compound & symmetry & theory & cell volume per atom [Å3/atom] \\
\hline
SiBiSe$_{3}$ & P$\bar{3}$1m & LDA & 26 \\
2H-YCuO$_{2}$ & - & r²SCAN & 15 \\